compound, space group, system, theory, result
Rb₂WS₄ (rubidium tetrathiotungstate), Pnma, -, HSE, bulk modulus K at the HSE06 level 12 GPa; shear modulus (HSE06) 6 GPa; E (HSE06) 17 GPa
MgS2O7, P-1, -, r²SCAN, ΔEf -1.79 eV per atom
barium ruthenium oxide Ba₂Ru₃O₁₀, C2/m, -, r²SCAN, average volume per atom 14.3 Å3/atom
NaInS2, R-3m, -, HSE, calculated smallest direct gap 3.02 eV
KGeH2, P1, -, r²SCAN, ρ_calc 2.40 g/cm3; decomposition energy (negative if stable) 13 meV per atom; cohesive energy 2.54 eV per atom
strontium yttrium telluride SrY₂Te₄, P2/m, -, r²SCAN, bulk modulus B0 33 GPa
CuPN₂, I4̄2d, -, r²SCAN, ΔEf -0.27 eV per atom
calcium chromium niobium oxide Ca₂CrNbO₆, P2₁/c, -, r²SCAN+DMFT at 600 K, "DMFT magnetic-ion character of the band-edge states (lesser of the two edge values, 0 if there is no gap or a broad band defines it) 46 %"
Ti₄BN₂, Cmcm, (131)-oriented surface, r²SCAN, E_surf 2.41 J/m2
Cu₂MgSiSeS₃, Pmn2₁, -, r²SCAN+rVV10, ρ_calc 3.85 g/cm3; decomposition energy (negative if stable) 23 meV per atom; cohesive energy 4.13 eV per atom
covellite CuS, P63/mmc, -, r²SCAN+rVV10, "mean discharge potential against lithium with a lower cut-off of 0.05 V 1.98 V; lithium storage capacity with a lower cutoff voltage of 0.05 V 561 mAh/g; ΔV/V (Li half-cell, discharged to 0.05 V) 72 %"
YCo2Ga3, P6/mmm, -, r²SCAN, ΔEf -0.41 eV per atom
aluminum tantalum oxide AlTa₃O₉, P6̄c2, -, an optimally tuned hybrid with spin-orbit coupling, calculated band-gap energy 7.27 eV
lithium bismuth chloride LiBi₂Cl₇, P1̄, -, AMSET (on r²SCAN's bands), electron drift mobility in the PV cell 1.2 cm²/Vs; hole drift mobility in the PV cell 1.6 cm²/Vs
GdBO₃ (gadolinium borate), C2/c, -, r²SCAN, ρ_calc 6.34 g/cm3; decomposition energy (negative if stable) -76 meV per atom; cohesive energy 7.06 eV per atom
Nb₂Mn₃Co intermetallic, P6₃/mmc, -, r²SCAN+DMFT at 600 K with a fixed double counting, "DMFT magnetic-ion character of the band-edge states (lesser of the two edge values, 0 if there is no gap or a broad band defines it) 0.00 %"